Computed values

According to the study of adsorption in HSE06 (starting from r²SCAN's structures), dimagnesium tricarbide(201̄) surface (#12) has a HSE06 adsorption energy of O of 0.25 eV, a HSE06 adsorption energy of S of -0.70 eV and a ΔΔE_ads(O − S) from HSE06 hybrid DFT of 0.95 eV.

According to the study of adsorption in HSE06 (starting from r²SCAN's structures), TiTaC₂(101̄4) surface (#166) has a HSE06 adsorption energy of O of 0.69 eV.

At the the study of adsorption in HSE06 (starting from r²SCAN's structures) level, Ti₃Hg₂C₂(0001) surface (#166) shows a HSE06 adsorption energy of O of 2.03 eV.